Computed values

1. amorphous InGaZnO4, O atom (bonded to 2 In and 1 Ga; 2.73 Å from the defect) at interstitial H (charge +1; as a hydroxyl; nearest metals In at 2.4 Å, Zn at 2.5 Å, Zn at 2.6 Å, In at 2.6 Å and Ga at 2.7 Å): HSE06 on r2SCAN geometries (remark: such values missed their lab check; a learned potential made the glass) ¹⁷O quadrupole coupling C_Q (eQV_zz/h) 3.44 MHz